DFT results

AlB7N4P4 [Cm], atomically thin sheet, 2 monolayers by HSE06+D3(BJ) (remark: doubtful: the k-mesh, or the interpolation on it, may be too coarse) => vacuum work function 4.96 eV
Na4NiTeO6 [P-1], Va_Ni^{×}, 48-atom simulation cell by MVS => total magnetization of the cell 6 μB, maximum site-projected spin moment 1.851 μB
Mg3Y3Cu2Ga [P31m], neutral Ga-on-Mg antisite, 27-atom cell by SOGGA => density of states within about 0.4 eV of the Fermi energy 0.690 states/eV per atom
Mg3La3AuIn2 [P31m], Al substituting for In, 1 in 12 by r2SCAN meta-GGA => substitutional energy 0.58 eV
ScAuZnAl, (110)-oriented film, film thickness ~9 Å by r2SCAN meta-GGA => density of states within about 0.2 eV of the Fermi energy 0.411 states/eV per atom
TaWV2Se8 [Imm2] by PBEsol+DMFT => maximum long-time d-shell magnetic moment in the paramagnetic phase 0.622 μB, instantaneous d-shell moment (maximum over sites) 1.891 μB
Y2SbTe [R-3m], (11-20) surface, 8.6 Å film by DFT (PBEsol) => density of states within about 0.2 eV of the Fermi energy 0.593 states/eV per atom
MgAu2AgAl2 [P-3m1], (10-10) slab, 11.6-Å-thick slab by r2SCAN meta-GGA => average distance from each atom to its closest neighbor 2.639 Å, slab thickness d between the centres of the outermost atoms 10.21 Å, minimum nearest-neighbour distance 2.525 Å
HfW2MoSi7As [Amm2], pair in the middle configuration by DFT (PBEsol) (remark: doubtful: the reference from which the result counts may be unsound) => pair binding energy (negative = bound) 0.054 eV
NbMo3Se8 [P-6m2] by r²SCAN+D3(BJ) => unit-cell edge length a 3.341 Å, c lattice constant 25.86 Å
KVS2O8 [R-3] by SOGGA => calculated maximum bandgap in the neighbourhood of the Fermi energy 2.239 eV, calculated E_gap (HOMO-LUMO) 0.131 eV
InAlSe3 [Cmc21], In_Al^{×}, 30-atom simulation cell by HSE06+D3(BJ) => calculated maximum bandgap in the neighbourhood of the Fermi energy 1.951 eV, calculated E_gap (HOMO-LUMO) 1.951 eV
CdHg3Se4 [P-43m] by r2SCAN meta-GGA => unit-cell edge length a 6.180 Å, ρ_calc 7.247 g/cm³, average distance from each atom to its closest neighbor 2.669 Å, mean bond length at the Se site for 4-fold coordination 2.676 Å
HfTi2C2N [I4mm], (110) surface, 8.8 Å film by DFT-LDA => vacuum work function 4.01 eV
BaSrLa8Mg2 [I4/mmm] by HSE06 hybrid DFT (remark: doubtful: it includes the strain energy of another functional's geometry) => E_mix (ref. SrLa4Mg and BaLa4Mg, both P4/mmm) 0.305 meV/atom
CrTiCN [P-1], neutral Ti vacancy (next to 2 C and 4 N), 32-atom cell, from the pure elements by r2SCAN meta-GGA (remark: doubtful: it includes the strain energy of another functional's geometry) => E_form 6.28 eV